Task: estimate the SevenNet-0 (machine-learned potential) result for a neutral vacant oxygen site in NaTlO2 [P6_3/mmc] (32-atom supercell, elemental reference states) (remark: doubtful).
Answer: formation energy E_f 2.15 eV

Task: estimate the OFR2 result for Ag substituting for Mo in MoP2 [Cmc21] (1 in 12).
Answer: D(E) averaged from about 0.4 eV below to about 0.4 eV above E_F 0.237 states/eV per atom

Q: What does MACE-MPA-0 (machine-learned potential) give for wolframite-type indium tantalate?
A: The formation enthalpy is -2.52 eV atom⁻¹.

Task: estimate the r²SCAN result for O substituting for N in Hf4TiCN4 [I4/m] (1 in 16).
Answer: D(E) averaged from about 0.4 eV below to about 0.4 eV above E_F 0.314 states/eV per atom

Task: estimate the sX-LDA result for a SrCaHgP2(1 0 0) slab [Cmc2_1] (d_slab = 8.5 Å).
Answer: IP 4.24 eV

Q: What does PBEsol give for Cd3Zn2Te5 [Cm]?
A: The V/N is 31.5 Å³ per atom.

Task: estimate the PBEsol result for a Ti4FeZn(1 1 0) slab [P4/mmm] (d_slab = 8.3 Å).
Answer: work function 4.19 eV

Q: What does PET-MAD-S 1.6 (machine-learned potential) give for RhCu3Ga3 [P63/m]?
A: The min. optical phonon freq. at Γ (imag. as negative) is 82.48 cm^-1.

Task: estimate the rVV10 result for a sheet of LaH2I [P-3m1] (1 layer).
Answer: m_e* 1.52 mₑ

Q: What does PET-OMat-S (machine-learned potential) give for a neutral Ag vacancy (site 2 of 3) in Sr2Ag4ZnSn3 [P-4m2] (30-atom cell, from the pure elements)?
A: The formation energy E_f is 0.72 eV.

Task: estimate the PBEsol result for Hf substituting for La (19-fold site) in La2Ti2SiO9 [C2/m] (1 in 4).
Answer: cell parameter a 16.90 Å, length of lattice vector b 5.690 Å, length of lattice vector c 7.703 Å, average distance from the dopant site to its nearest neighbor 2.003 Å and atomic volume change ΔΩ/Ω_0 -1.927 %

Task: estimate the HSE12s result for an Au2Ni3Sn2(0001) slab [R-3m] (d_slab = 13.5 Å) (remark: doubtful).
Answer: work function 4.65 eV

Task: estimate the PBEsol result for CuPtF6 [P-31c].
Answer: D(E) averaged from about 0.4 eV below to about 0.4 eV above E_F 0.401 states/eV per atom, spin polarization around the Fermi energy -79.35 % and largest local spin magnetic moment μ_spin 0.668 μB

Task: estimate the PBEsol result for a Co2ZrGe2(1 0 0) slab [I4/mmm] (d_slab = 7.5 Å).
Answer: work function 4.52 eV

Q: What does r²SCAN give for Mg4Mn3CdS4Te4 [Cm]?
A: The magnetization M is 0.94 μB per atom.

Q: What does r²SCAN give for Au substituting for Mg in MgO2 [Pa-3] (1 in 16)?
A: The substitution energy E_sub is 8.18 eV.